DFT results

## Cu4Zn3 [Immm]
r2SCAN results
elastic tensor component C11: 208 GPa
elastic tensor component C12: 132 GPa
elastic tensor component C13: 75.2 GPa
elastic tensor component C22: 147 GPa
elastic tensor component C23: 135 GPa
elastic tensor component C33: 203 GPa